DFT results

[rSCAN] AgSnSe2 (R-3m): density of states within about 0.4 eV of the Fermi energy = 0.246 states/eV per atom
[DFT-PBEsol] η-TiNi3 (P63/mmc): density of states within about 0.4 eV of the Fermi energy = 0.319 states/eV per atom